DFT results

GFN1-xTB (tight binding) run on molybdenum titanium nitride (MoTi7N8) (P2/m) finished: bulk modulus = 193 GPa
PET-MAD-S 1.6 (machine-learned potential) run on tin germanide (SnGe) (Fm-3m) finished: bulk modulus = 51 GPa
LDA run on GaAl2As2Bi (P3m1) finished: bulk modulus = 61 GPa
Stillinger-Weber (force field) run on cadmium mercury zinc selenide (Cd5HgZn2Se8) (P3m1) finished: bulk modulus = 57 GPa
PET-OMat-S (machine-learned potential) run on intermetallic Ni2Cu3Al3 (C2/m) finished: bulk modulus = 119 GPa
GFN1-xTB (tight binding) run on GeSi4C5 (I-4) finished: bulk modulus = 196 GPa
PBE+D3(BJ) run on orthorhombic barium chloride finished: bulk modulus = 32 GPa; vs experiment: bulk modulus = 47.2 GPa
rigid-ion Morse (force field) run on magnesium zinc tin oxide (MgZnSn2O6) (Pmc2_1) finished: bulk modulus = 148 GPa